## B3 AlP
GLLB-SC results
CBM effective mass: 0.33 m₀